DFT results

| compound | case | functional | remark | C_Q (e²qQ/h) of ¹¹⁵In [MHz] | asymmetry parameter η of the electric field gradient tensor |
|---|---|---|---|---|---|
| amorphous InGaZnO4 (a-InGaZnO4) | In atom (with a share of the trapped electrons; neighbours O at 2.07, 2.19, 2.37, 2.37 and 2.46 Å; nearest metal Zn at 2.71 Å; 2.0 Å from the defect) at an O vacancy (charge 0; the missing O was bonded to 1 In and 3 Zn; nearest metals Zn at 1.7 Å, Zn at 1.9 Å, In at 2.0 Å, Zn at 2.5 Å and Ga at 3.5 Å) | HSE06 on r²SCAN geometries | such values missed their lab check, which had only other elements; a learned potential made the glass; it may ionize in a larger cell | -337 | 0.74 |